Simulation summary

formula  case  functional  remark  harmonic wavenumber of the band's lowest mode [cm-1]  harmonic wavenumber of the band's highest mode [cm-1]
α-cristobalite SiO2(101) with 4.9 single silanols per nm²  band of the rock of CH3 bonded to N (mixed with the antisymmetric deformation of CH3 bonded to N; the highest in wavenumber of 3 such; 2 modes per cell) at the reacting site after the step O-SiMe3* + ZrCp(NMe2)3 → O-Zr(C5H5)(NMe2)2* + SiMe3(NMe2) (earlier: SiMe3(NMe2) binds at O-H and loses NMe2 as HNMe2), 1.6 nm² cell  r2SCAN+rVV10  such values missed their lab check in r2SCAN+rVV10; the product may have lower forms  1257  1280